DFT results

Task: estimate the r2SCAN+SOC result for the (110) MoPt₃ surface (No. 47) (film thickness 9.0 Å) (remark: doubtful: it includes the strain energy of another functional's geometry).
Answer: surface energy 1.90 J/m²